one-shot HSE06 on r2SCAN+rVV10 orbitals and geometries gives bulk rock salt (Fm-3m) AlN (remark: not checked against measurements) an E − E<sub>bulk</sub>(wurtzite, P63mc) of 314.4 meV per cation.